Calculated properties

Q: What does DFT (PBEsol) give for hexagonal Au<sub>3</sub>Pd<sub>2</sub>In in P-6m2?
A: The product of resistivity and electron mean free path in the ab plane is 9.131 10⁻¹⁶ Ω m², the bulk resistivity × MFP, c direction is 15.57 10⁻¹⁶ Ω m², the Hill-averaged Poisson ratio is 0.397, the polycrystalline longitudinal elastic wave velocity v<sub>l</sub> is 3.639 km/s, the polycrystalline shear wave velocity is 1.507 km/s and the Debye temperature (elastic) is 198.2 K.

Task: estimate the r2SCAN meta-GGA result for tetragonal RhCu<sub>2</sub>In in P4/mmm.
Answer: product of resistivity and electron mean free path in the ab plane 14.18 10⁻¹⁶ Ω m² and bulk resistivity × MFP, c direction 24.68 10⁻¹⁶ Ω m²